Simulation summary

- cubic ordered Ga₀.₈₇₅Al₀.₁₂₅Sb (space group #216), holes in the valence band: r2SCAN+SOC (remark: The undoped crystal's own electrons and holes change the coefficient by 10 μV/K or more up to 10¹⁸ per cm³ at 600 K and up to 10¹⁹ at 900 K, and the second set's often at heavier doping and lower temperature too. Those values, of which some even have their sign reversed, hang on the gap, and on giving electrons and holes the same relaxation time. r2SCAN usually makes a gap too narrow. HSE06 gives these bands a gap of 0.76 eV) absolute Seebeck coefficient S(T = 900 K) at doping level N = 1e+18 cm⁻³ -60 μV K⁻¹, absolute Seebeck coefficient S(T = 900 K) at doping level N = 1e+19 cm⁻³ 297 μV K⁻¹, absolute Seebeck coefficient S(T = 900 K) at doping level N = 1e+20 cm⁻³ 181 μV K⁻¹
- tetragonal Cl₂O₃SiSr₂ (space group #87), T/K = 300: DFT-r2SCAN median free path of the heat carriers 12 nm, median speed of heat-carrying phonons 2.2 km/s, median lifetime of heat-carrying phonons 3.8 ps
- cubic Ba₄Bi₃NaO₁₂ (space group #229), CB electrons: HSE06+SOC maximum S²σ/τ at 300 K 2.4 ×10¹⁰ W/(m K² s), maximum S²σ/τ at 600 K 6.5 ×10¹⁰ W/(m K² s), maximum S²σ/τ at 900 K 12 ×10¹⁰ W/(m K² s)
- monoclinic K₂MgSe₆Zr₂ (space group #12), T/K = 300: r2SCAN+rVV10 lattice thermal conductivity κ_L of an individual 100 nm crystallite along the a axis 1.6 W m-1 K-1, intragranular κ_lat along the b axis (grain size 100 nm) 1.4 W m-1 K-1, lattice thermal conductivity along the c axis within a single 100 nm grain 0.88 W m-1 K-1
- TeOF2 (space group P21): DFT-r2SCAN (remark: signs depend on the cell's orientation) lattice-mediated part of the Pockels coefficient r32 11.8 pm/V, lattice-mediated part of the Pockels coefficient r12 6.10 pm/V, lattice-mediated part of the Pockels coefficient r52 -3.40 pm/V, lattice-mediated part of the Pockels coefficient r22 1.85 pm/V, lattice-mediated part of the Pockels coefficient r43 1.67 pm/V, lattice-mediated part of the Pockels coefficient r41 -0.81 pm/V
- tetragonal Au₂BaF₈ (space group #82), holes in the valence band: HSE06+SOC (remark: The holes are so heavy that they may hop rather than move in bands, which the calculation assumes) maximum S²σ/τ at 300 K 1.7 ×10¹⁰ W/(m K² s), maximum S²σ/τ at 600 K 1.4 ×10¹⁰ W/(m K² s), maximum S²σ/τ at 900 K 1.2 ×10¹⁰ W/(m K² s)
- anti-Ruddlesden–Popper As₂Ca₄O (space group #139): DFT-r2SCAN upper limit of the phonon spectrum 490 cm⁻¹, highest long-wavelength LO phonon frequency ω_LO 471 cm⁻¹, average phonon frequency 189 cm⁻¹, Debye temperature Θ_D based on the mean phonon frequency ⟨ω⟩ 362 K, width of the largest phonon bandgap 40 cm⁻¹, vibrational zero-point energy 35.1 meV per atom
- hexagonal AgCoS₂ (space group #194): DFT-r2SCAN Ag c-axis RMS displacement at 298 K 0.068 Å, 298 K rms displacement ⟨u_⊥c²⟩^(1/2) of silver atoms 0.182 Å, Co c-axis RMS displacement at 298 K 0.061 Å, 298 K rms displacement ⟨u_⊥c²⟩^(1/2) of cobalt atoms 0.067 Å, S c-axis RMS displacement at 298 K 0.064 Å, 298 K rms displacement ⟨u_⊥c²⟩^(1/2) of sulfur atoms 0.075 Å